First-principles data

When NiAu3 (P4/mmm) is calculated with mBEEF (remark: doubtful: the average over energy may be far from the value at the Fermi level itself, and can even change the other way), the density of states N(E) averaged over approximately E$_F$ ± 0.4 eV is 0.891 states/eV per atom.
We ran DFT-PBEsol on Sr2Mo3WS12 (C2) and found that its calculated energy gap is 0.42 eV.
When the point defect Ti$_{Sc}^{0}$ (site 3 of 5) in intermetallic Sc$_{12}$TiIn$_3$ (P4/mmm) (32-atom cell) is calculated with DFT-HSE06, the density of states N(E) averaged over approximately E$_F$ ± 0.4 eV is 1.050 states/eV per atom.
When Sn substituting for Al (8-fold site) in NbRh2Al3 (P4/mmm) (1 in 12) is calculated with DFT-r2SCAN, the density of states N(E) averaged over approximately E$_F$ ± 0.4 eV is 0.426 states/eV per atom.
When intermetallic HfVGa(100) (P4/nmm) (9.2 Å film) is calculated with DFT-r2SCAN, the calculated energy gap is 0.00 eV.
When LiCu$_2$Si (lithium copper silicide) (Fm$\bar{3}$m) is calculated with optB88-vdW, the density of states N(E) averaged over approximately E$_F$ ± 0.2 eV is 0.218 states/eV per atom and the average v$_F$ is 11.00 10⁵ m/s.
When the (010) surface of Ta2Rh3 (Fdd2) (9.8 Å film) is calculated with r²SCAN+SOC, the calculated energy gap is 0.00 eV.
We ran mBEEF on intermetallic Nb$_4$Mo(110) (I4/m) (10.3 Å film) (remark: doubtful: it includes the strain energy of another functional's geometry) and found that its surface energy is 2.44 J/m².
We ran DFT-PBEsol on SnCdGe$_2$O$_6$ (C2/c) and found that its hole effective mass (harmonic mean over directions) is 1.698 mₑ.
We ran PET-OMAD-S+D3(BJ) (machine-learned potential) on Ga$_2$Al$_3$InSe$_5$S (Cm) and found that its shear modulus (VRH average) is 20.78 GPa, its Hill-averaged Young's modulus is 52.44 GPa, its highest Γ-point phonon frequency of the simulation cell is 435.4 cm-1, its formation energy referenced to the Cm phases of InGa$_5$Se$_5$S and InAl$_5$Se$_5$S is -16.28 meV per atom and its Poisson's ratio ν$_H$ in the Hill approximation is 0.262.
We ran DFT-r2SCAN on the point defect Si$_{P}$ (site 3 of 3) in SrPt$_4$P$_6$ (strontium platinum phosphide) (C2/c) (1 in 24) and found that its lattice constant a is 8.338 Å, its lattice parameter b is 8.001 Å, its unit-cell parameter c is 11.50 Å, its mean dopant–neighbour distance over the 4 closest atoms is 2.381 Å and its volumetric strain based on volume per atom is 0.338 %.
We ran mBEEF on K2AuBr5 (C2/m) (remark: doubtful: it includes the strain energy of another functional's geometry) and found that its ΔH$_f$ is -1.20 eV per atom.
We ran DFT-r2SCAN on the point defect Lu$_{Pd}$ (site 1 of 2) in TiAl3-type InPd$_3$ (I4/mmm) (16.7% Lu) and found that its density of states N(E) averaged over approximately E$_F$ ± 0.4 eV is 0.382 states/eV per atom.
When the (11-20) surface of LaNiGa (P63/mmc) (4.3 Å film) is calculated with DFT-HSE06 (remark: doubtful: it includes the strain energy of another functional's geometry), the surface energy is 1.10 J/m².
We ran r²SCAN+SOC on Zn$_2$RhIr$_2$Y$_3$Mg(010) (Amm2) (6.2 Å film) (remark: doubtful: it includes the strain energy of another functional's geometry) and found that its surface energy is 1.59 J/m².
When the point defect Ru$_{Hf}$ in dihafnium silicide (Hf$_2$Si) (I4/mcm) (1 in 16) is calculated with HSEsol, the density of states N(E) averaged over approximately E$_F$ ± 0.4 eV is 0.371 states/eV per atom.
We ran r²SCAN+D3(BJ)-ATM on a vanadium-for-Hf substitution (site 1 of 2) in Ti$_2$Hf$_2$S$_5$Se$_3$ (P3m1) (1 in 8) (remark: doubtful: the moment doesn't fit the electron count, so bands are partly filled on this k-mesh) and found that its calculated electronic gap between occupied and empty levels is 0.000 eV.
We ran DFT-r2SCAN on BaLa8Ir4 (C2/m) (remark: doubtful: it includes the strain energy of another functional's geometry) and found that its ΔH$_f$ is -0.64 eV per atom.
When the (10-11) surface of hcp Sn (P63/mmc) (10.2 Å film) is calculated with MS-PBEl, the vacuum work function is 4.11 eV. When Sn (phase not stated) is measured, the work function is 4.42 eV (polycrystal, not well substantiated, contact potential difference).
We ran DFT-HSE06 on LaRuGe$_3$ (lanthanum ruthenium germanide) (I4mm) and found that its density of states N(E) averaged over approximately E$_F$ ± 0.4 eV is 0.302 states/eV per atom.
We ran DFT-PBEsol on intermetallic WNi$_2$(110) (Immm) (8.5 Å film) and found that its vacuum work function is 5.09 eV.
When an isolated sheet of TaTe$_3$ (tantalum telluride) (P2$_1$/m) (2 layers) is calculated with DFT (LDA), the vacuum work function is 4.60 eV.
We ran DFT-PBEsol on a neutral Al vacancy (site 1 of 6) in BaCa3Al8 (Cm) (36-atom cell) and found that its density of states N(E) averaged over approximately E$_F$ ± 0.4 eV is 0.513 states/eV per atom.
We ran optB86b-vdW on a neutral Ca interstitial in BaCaCu2Si2 (P-3m1) (24-atom cell) and found that its density of states N(E) averaged over approximately E$_F$ ± 0.4 eV is 0.521 states/eV per atom.